Calculated properties

r²SCAN predicts that Ga1 O3 Sc1 (Pna2₁, #33) has an electronic permittivity of 4.00.
r²SCAN+rVV10 predicts that r-BS (R-3m) has a density of 2.60 g/cm³, an energy above competing phases of -42 meV/atom and a cohesive energy of 5.15 eV/atom.
r²SCAN+rVV10 predicts that MgPdZn2 (I4/mmm) has a volume of 14.6 Å³ per atom.
r²SCAN+rVV10 predicts that the (210) surface of Ag1 B1 Hg2 S4 (Pmn2₁, #31) has a surface energy of 0.38 J/m².
r²SCAN+rVV10 gives the (110) surface of PrAuTe2 (Pbcm) (remark: 4f levels left out) an ionization potential of 5.27 eV.
r²SCAN predicts that Hf1 N1 Ti1 (Cmmm, #65) has a phonon-limited resistivity at 300 K along the best direction in r2SCAN of 16.83 μΩ cm, a ratio of the highest to the lowest resistivity by direction in r2SCAN of 3.16, a phonon-limited resistivity at 77 K by Ziman's formula in r2SCAN of 3.12 μΩ cm, a rise of the phonon-limited resistivity with temperature at 300 K in r2SCAN of 0.422 % per K, a Drude lifetime of the electrons at 300 K in r2SCAN of 10.9 fs and a plasma energy in r2SCAN of 3.81 eV.
r²SCAN predicts that K3Ca2BiO6 (C2/m) has a volume of 15.7 Å³ per atom.
r²SCAN+rVV10 predicts that Sc2PbTe (R-3m) has a volume of 25.9 Å³ per atom.
Boltzmann transport at a constant relaxation time (r²SCAN's bands fitted to HSE06's, with spin-orbit coupling) predicts that Ga2 In1 Te3 (C2/m, #12) (temperature: 900, bands: hse06, doping: 19) has a Seebeck coefficient with 10¹⁹ electrons per cm³ at 900 K from the bands alone of -430 μV/K, a conductivity mass with 10¹⁹ electrons per cm³ at 900 K of 0.49 mₑ, a complexity factor with 10¹⁹ electrons per cm³ at 900 K of 2.6, a peak power factor with electrons at 900 K for 10 fs of 47.4 μW/(cm K²), a peak power factor with electrons at 900 K for 10 fs along the best axis of 70.1 μW/(cm K²) and a ratio of the best axis's peak power factor with electrons at 900 K to the worst axis's at that doping of 2.6.
ensemble Monte Carlo (on r²SCAN's valleys corrected by HSE06) predicts that Ca1 Hg2 S1 Se2 (Cmc2₁, #36) has a mean velocity of electrons over their first 50 nm at 100 kV/cm of 1.82 10⁷ cm/s and a drift velocity of electrons at 100 kV/cm of 0.79 10⁷ cm/s.
r²SCAN gives Al3 Au1 Y3 (Cmcm, #63) a root-mean-square Fermi velocity of 2.79 10⁵ m/s, a plasma frequency along a of 2.73 eV, a plasma frequency along b of 2.44 eV and a plasma frequency along c of 2.28 eV.
Boltzmann equation in r²SCAN+rVV10 predicts that F6 Mn1 Sn1 (R3̄, #148) has a share of the lattice thermal conductivity that is tunnelling between modes at 300 K by the Boltzmann equation in r2SCAN of 8.49 % and a mean width of the phonons, as a share of their frequency, at 300 K by the Boltzmann equation in r2SCAN of 3.59 %.
r²SCAN gives the (110) surface of NbPd2 (Immm) a work function of 4.68 eV.
r²SCAN gives the (101̄0) surface of WC-type zirconium monotelluride a surface energy of 1.29 J/m².
r²SCAN+rVV10 predicts that SrLa4Te5 (I4/mmm) has a net moment of 0.00 μB per atom.
ensemble Monte Carlo (on r²SCAN's valleys corrected by HSE06) gives Ag2O3 (Fdd2) a fall of the electrons' velocity between the field of its maximum and twice that field of 9 %, a maximum drift velocity of electrons of 0.72 10⁷ cm/s, a field at which electrons reach 90% of their maximum velocity of 140 kV/cm, an electron mobility along the field by Monte Carlo of 150 cm²/(V s), a mean energy of electrons at 20 kV/cm of 0.045 eV and a mean velocity of electrons over their first 50 nm at 20 kV/cm of 0.22 10⁷ cm/s.
AMSET without the carriers' screening of phonons (r²SCAN's bands fitted to HSE06's, with spin-orbit coupling) predicts that As4 Be1 Si2 Zn1 (I4̄, #82) has a mobility of electrons at 600 K by AMSET of 222 cm²/(V s), a peak power factor with electrons at 600 K by AMSET of 60.3 μW/(cm K²), a Seebeck coefficient with 10¹⁹ electrons per cm³ at 600 K by AMSET of -392 μV/K, a peak figure of merit with electrons at 600 K for an assumed lattice of 1.73, a mobility of electrons at 600 K by AMSET along the second-best axis of 210 cm²/(V s) and a rate at which polar phonons scatter electrons in the pure crystal at 600 K of 18.3 per ps.
r²SCAN gives C1 N3 Sn4 Zr8 (P3̄m1, #164) a net moment of 0.00 μB per atom.
r²SCANh predicts that Ag1 Al1 Cd2 S4 (I4̄2m, #121) (remark: without LO-TO splitting) has a top optical phonon of 433 cm⁻¹.
r²SCAN predicts that ordered Sn₀.₇₅Si₀.₂₅O₂ (Immm, #71) has a net moment of 0.00 μB per atom.
r²SCAN+rVV10, from the optical spectrum predicts that Ge1 Ta1 Y1 (P4/nmm, #129) has a plasma energy of the free electrons of 3.71 eV.
r²SCAN predicts that Sr2InNbO6 (P21/c) has a lattice thermal conductivity along a at 300 K by the Boltzmann equation in r2SCAN of 3.64 W/(m K), a lattice thermal conductivity along b at 300 K by the Boltzmann equation in r2SCAN of 3.50 W/(m K), a lattice thermal conductivity along c at 300 K by the Boltzmann equation in r2SCAN of 3.67 W/(m K), a free path beyond which half of the heat is carried at 300 K by the Boltzmann equation in r2SCAN of 24.1 nm, a mean lattice thermal conductivity with one isotope of each element at 300 K by the Boltzmann equation in r2SCAN of 3.64 W/(m K) and a share of the heat-carrying phonons' scattering that is by four-phonon collisions at 300 K by the Boltzmann equation in r2SCAN of 10.0 %.
r²SCAN+U predicts that SrNi₂(PO₄)₂·2H₂O (C2/m, #12) has a largest atomic moment of 1.72 μB, a magnetisation of 0.00 T and a lead of parallel spins over the best other order of -1 meV per magnetic atom.
r²SCAN+rVV10 predicts that Ba1 Hg1 Sn1 (P6₃/mmc, #194) has an energy of formation of -0.72 eV per atom.